Computed values

Calculations on CH3CH2CH2CH(ads) on Ru(10-11) with rev-vdW-DF2 (remark: some starts fell apart, so it may be short-lived) yield a shortest bond from adsorbate C to surface Ru of 2.06 Å, a shortest bond from adsorbate H to surface Ru of 1.77 Å, a C-H bond length within the adsorbate of 1.24 Å and a longest C-C bond length within the adsorbate of 1.54 Å. Calculations on the gas-phase dissociative ionization e⁻ + TiEt → Ti⁺ + C2H5 + 2 e⁻ with PBE0-D3(BJ)//ωB97X-D3(BJ) (remark: not checked against measurements) yield a thermochemical threshold energy at 0 K of 8.62 eV. Calculations on H at an interstitial site in amorphous Ga-Zn oxide (Ga:Zn = 1:2 at. ratio) with HISS (remark: a learned potential made the glass; not checked against measurements; in r2SCAN it would probably ionise first at some sites; a larger cell would probably lower r2SCAN's barrier at some sites) yield a standard deviation over sites of the lowest single-hop barrier (charge -1, from H on metal to a hydroxyl) of 0.43 eV. Calculations on the reaction RhCp(CO)* → Rh(CO)* + (Cp)* on Rh(111) with harmonic transition-state theory on RPBE//rev-vdW-DF2 (remark: DFT didn't follow the whole path) yield a log10 of the forward rate constant in s⁻¹ (200 °C) of 9.3, a log10 of the forward rate constant in s⁻¹ (300 °C) of 10.0, a log10 of the forward rate constant in s⁻¹ (400 °C) of 10.5 and a log10 of the backward rate constant in s⁻¹ (300 °C, per site at unit coverages) of 8.2.